Calculated properties

formula	symmetry	system	method	remark	result
triclinic ordered GeSe0.75S0.25	P-1	iodine-on-selenium substitution (I(Se)), an ordered alloy, on the 2i site with 3 Ge neighbours at a mean 2.57 Å	DFT-HSE06	this method missed its lab check	highest stable charge state 1 e; lowest stable charge state -1 e
amorphous In-Zn oxide (In:Zn = 2:1)	-	In atom (bonded to 6 O; 2.87 Å from the defect) at an O vacancy with one H 3.1 Å away (charge -1; as H on metal; the missing O was bonded to 3 In; the metals nearest to the vacant site are In at 1.5 Å, In at 2.1 Å, In at 2.4 Å, Zn at 2.4 Å and In at 3.6 Å)	HSE06 on r2SCAN geometries	such values missed their lab check, which had only other elements; a learned potential made the glass; it may ionize in a larger cell; metals trap two of the electrons, and in HSE06 such forms are almost never as stable as charge +1; includes a lasting rearrangement of the glass	quadrupole coupling constant C_Q of ¹¹⁵In -158 MHz
reaction Ni(EtCp)2(g) + 14 HCOOH(g) → Ni(s) + 28 CO(g) + 23 H2(g)	-	-	r2SCAN+rVV10//rev-vdW-DF2	this method missed its lab check, putting depositions too far uphill	reaction energy (electronic) 37.80 eV; Gibbs free energy of reaction at 200 °C and 1 bar partial pressure of each gas 8.10 eV; Gibbs free energy of reaction at 300 °C and 1 bar partial pressure of each gas 3.16 eV; Gibbs free energy of reaction at 400 °C and 1 bar partial pressure of each gas -1.81 eV
ordered Hf0.5Zr0.5O2	Pc	strontium-carbon pair (Sr(Hf)–C(O)), an ordered alloy, in its lowest form at each charge	DFT-HSE06	not checked against measurements	relaxation volume of the defect with charge -1, electron chemical potential at the VBM 16.9 Å3; relaxation volume of the defect with charge -1, electron chemical potential at the CBM 15.2 Å3
4H-silicon carbide	-	oxygen-gallium pair (O(i)–Ga(Si)), 4H polytype, charge 0, spin 1/2, on the quasi-cubic site of Si, about Cs symmetry, nucleus: Si with 4 C at 1.81 to 1.88 Å, 1.81 Å from the atom with the most spin, mean of 2 alike	DD-PBE0 on HSE06 geometries	-	N↑ − N↓ in the atom's Voronoi cell 0.009 electrons
amorphous In-Zn oxide (In:Zn = 1:2)	-	O atom (neighbours Zn at 1.94 Å (which has 4 O), Zn at 2.03 Å (3 O), In at 2.11 Å (5 O), Zn at 2.22 Å (5 O); 3.25 Å from the defect) at an O vacancy (charge 0; the missing O was bonded to 3 In and 2 Zn; nearest metals Zn at 1.6 Å, In at 1.9 Å, In at 2.4 Å, Zn at 2.4 Å and In at 2.7 Å), 1 eV broadening, energy scale calibrated to ZnO's measured peak	r2SCAN with half a core hole	not checked against measurements; a learned potential made the glass; includes a lasting rearrangement of the glass	absolute height of the 1st of 3 peaks in the oxygen K-edge absorption spectrum 1.05 Mb; oxygen K-edge photoabsorption cross section at peak 2 of 3 0.77 Mb; oxygen K-edge X-ray absorption cross section at peak 3 of 3 0.69 Mb
NH2 adsorbed on Ru(0001) precovered with 5.9 CH3 per nm²	-	1.02 nm² cell	RPBE//rev-vdW-DF2	the same calculation in rev-vdW-DF2 missed its lab check on clean surfaces	formation energy (reference species: NH3(g), H2(g)) -0.01 eV; change in E_ads with respect to the pristine surface (positive = less strongly bound) 0.17 eV
complexation reaction [Ce(H2O)8]³⁺ + C2H6O7P2²⁻ = [Ce(C2H6O7P2)(H2O)6]⁺ + 2 H2O in water	-	ligand, in any protonation state: 1-hydroxyethane-1,1-diphosphonate	PBE0-D3(BJ)/SMD//B3LYP-D4 with 12 explicit outer waters	the same calculation in ωB97M-V/SMD missed its lab check; the method's mean absolute error on like measurements is 3.3 log units	binding constant expressed as log10 K at 25 °C 10.4
bare α-Al2O3(1-102)	-	C atom (bonded to 2 H, C and S) of intact adsorbed EtSH, coverage 0.82 per nm²	HSE06 ΔSCF on r2SCAN+rVV10 geometries	its lab check passed, but had no case like this; at best metastable, as a reacted form is lower	C 1s BE (vs. E_vac of the adsorbate-free surface, one-point calibration to experiment) 291.40 eV
aqueous [WO(C3H2O4)(OH)(H2O)2]	-	octahedral, doublet, ligand bound by 2 carboxyl O; ligand, in any protonation state: malonate	ωB97M-V/SMD//B3LYP-D4 with 12 explicit outer waters	-	total outer-water charge (IAO) 0.16 e
gaseous GeCl3(hfac)⁻	-	doublet, anion of: trichloro(hexafluoroacetylacetonato)germane	ωB97X-D3(BJ)	-	Cl-Ge-O bond angle (min.) 85 °; maximum Cl-Ge-O angle 176 °; O–Ge–O angle 91 °
amorphous In-Ga-Zn-O (In:Ga:Zn = 5:1:3)	-	Zn atom (bonded to 5 O; 3.29 Å from the defect) at an O vacancy holding one H (charge +1; as H on metal; the missing O was bonded to 2 In and 2 Zn; nearest metals Zn at 1.9 Å, Zn at 2.0 Å, In at 2.2 Å, In at 2.4 Å and Ga at 3.3 Å)	LAK on r2SCAN geometries	such values missed their lab check; a learned potential made the glass	⁶⁷Zn NQCC (C_Q) -17.6 MHz